Simulation summary

Bi3InO7 in C2221 | r2SCAN meta-GGA | hull distance 87 meV atom⁻¹ | atomization energy per atom 3.89 eV atom⁻¹ | D_calc 8.91 g/cm³ | heat of formation with spin-orbit effects included -1.106 eV atom⁻¹
MgB in R3̄m, No. 166 | r2SCAN meta-GGA | electrical resistivity along the a axis at 300 K 5.0 μΩ·cm | c-axis resistivity at 300 K 8.3 μΩ·cm
LiCrW2O8 in C2/c | r2SCAN+U and HSE06 | frequency of the strongest IR mode 757 cm^-1 | intensity of the strongest IR band 2661 km/mol | sum of IR intensities 14027 km/mol | highest longitudinal-optic (LO) polar mode frequency 938 cm^-1
NiGa₂Se₄ in P3̄m1, No. 164, temp. 600 K | r2SCAN+rVV10 | frequency at 50% cumulative lattice thermal conductivity 58 cm^-1 | frequency at 90% cumulative lattice thermal conductivity 104 cm^-1